DFT-r2SCAN predicts that the Pd-Pt-Cu compound Pd2PtCu (#65) has a states at the Fermi level per eV per atom of its element (Pd 4d) of 1.08, a states at the Fermi level per eV per atom of its element (Pt 5d) of 1.20 and a states at the Fermi level per eV per atom of its element (Cu 3d) of 0.19.
r2SCAN+rVV10 gives CsPdS (cesium palladium sulfide) (#12) a states at the Fermi level per eV per atom of its element (Pd 4d) of 0.27 and a states at the Fermi level per eV per atom of its element (S 3p) of 0.29.
DFT-r2SCAN predicts that Ni7InSb2 (nickel indium antimonide) (#139) has a states at the Fermi level per eV per atom of its element (Ni 3d) of 0.49, a states at the Fermi level per eV per atom of its element (In 5s) of 0.084, a states at the Fermi level per eV per atom of its element (In 5p) of 0.16, a states at the Fermi level per eV per atom of its element (Sb 5s) of 0.025 and a states at the Fermi level per eV per atom of its element (Sb 5p) of 0.32.
r2SCAN+U predicts that Sr2FeO4 (I4/mmm) has a states at the Fermi level per eV per atom of its element (Sr 4d) of 0.008, a states at the Fermi level per eV per atom of its element (Fe 3d) of 0.14 and a states at the Fermi level per eV per atom of its element (O 2p) of 0.11.
DFT-r2SCAN gives La3Ir4P4 (Immm) a states at the Fermi level per eV per atom of its element (La 5d) of 0.44, a states at the Fermi level per eV per atom of its element (La 4f) of 0.062, a states at the Fermi level per eV per atom of its element (Ir 5d) of 0.28 and a states at the Fermi level per eV per atom of its element (P 3p) of 0.16.
DFT-r2SCAN gives the Mg-Pd-Al compound MgPd2Al (#123) a states at the Fermi level per eV per atom of its element (Pd 4d) of 0.23 and a states at the Fermi level per eV per atom of its element (Al 3p) of 0.47.
DFT-r2SCAN predicts that Hf5TaRu4 (P4/mmm) has a states at the Fermi level per eV per atom of its element (Hf 5d) of 0.34, a states at the Fermi level per eV per atom of its element (Ta 5d) of 0.80 and a states at the Fermi level per eV per atom of its element (Ru 4d) of 0.15.
DFT-r2SCAN predicts that CaRhIn4 (Pmma) has a states at the Fermi level per eV per atom of its element (Ca 3d) of 0.17, a states at the Fermi level per eV per atom of its element (Rh 4d) of 0.19, a states at the Fermi level per eV per atom of its element (In 5s) of 0.025 and a states at the Fermi level per eV per atom of its element (In 5p) of 0.18.